Computed values

With vdW-DF3-opt1, we obtain for the (110) surface of SrAu3Sn2 (C2/m) (9.2 Å film) (remark: doubtful: it includes the strain energy of another functional's geometry) a surface energy of 0.77 J/m2.

With r2SCAN+SOC, we obtain for the (11-20) surface of CdGaSbSe (R3m) (6.5 Å film) (remark: doubtful: it includes the strain energy of another functional's geometry) a surface energy of 0.45 J/m2.

With PET-OMat-S+D3(BJ) (machine-learned potential), we obtain for a (001) slab of GdS₂ (P2₁/c) (15.5 Å film) a surface energy of 1.14 J/m2.

Calculations on a (010) slab of CdHRb₂Sb (P2₁/m) (7.1 Å film) with vdW-DF2 (remark: doubtful: it includes the strain energy of another functional's geometry) yield a surface energy of 0.32 J/m2.

Calculations on a (001) slab of CdSe (P4₂/mnm) (6.5 Å film) with r2SCAN meta-GGA yield a surface energy of 0.40 J/m2.

With DFT (PBEsol), we obtain for a (010) slab of As₂La (P2₁/c) (3.4 Å film) a surface energy of 0.83 J/m2.

With r2SCAN+rVV10, we obtain for a (0001) slab of InPt₃ (P6₃/mmc) (9.2 Å film) a surface energy of 1.79 J/m2.

Calculations on the (0001) surface of Sr3RhN3 (P63/m) (13.1 Å film) with HSE06 hybrid DFT (remark: doubtful: it includes the strain energy of another functional's geometry) yield a surface energy of 0.77 J/m2.

Calculations on a (010) slab of AsLiRb₂ (Cmcm) (8.2 Å film) with rMS-RPBEl (remark: doubtful: it includes the strain energy of another functional's geometry) yield a surface energy of 0.30 J/m2.

With optB88-vdW, we obtain for a (100) slab of IrPZr (Pnma) (9.7 Å film) (remark: doubtful: it includes the strain energy of another functional's geometry) a surface energy of 2.77 J/m2.

With rigid-ion Morse (force field), we obtain for a (100) slab of Li₂MgO₄Ti (I-4m2) (8.1 Å film) a surface energy of 1.03 J/m2.

With HSEsol, we obtain for a (010) slab of AgInMg₂S₄ (Cm) (6.1 Å film) (remark: doubtful: it includes the strain energy of another functional's geometry) a surface energy of 0.56 J/m2.

With HSE06 hybrid DFT, we obtain for a (11-20) slab of Ca₂Cl₂Te (P-3m1) (9.0 Å film) (remark: doubtful: it includes the strain energy of another functional's geometry) a surface energy of 0.42 J/m2.

With PET-OMat-S (machine-learned potential), we obtain for the (101) surface of SrLa3Zn2 (P4/mmm) (14.5 Å film) a surface energy of 0.60 J/m2.

With PET-OMat-S (machine-learned potential), we obtain for a (110) slab of BRh₂Zn (Cmcm) (11.2 Å film) a surface energy of 1.80 J/m2.

Calculations on the (100) surface of BaIrPdIn2 (P4/nmm) (4.7 Å film) with r2SCAN meta-GGA yield a surface energy of 0.68 J/m2.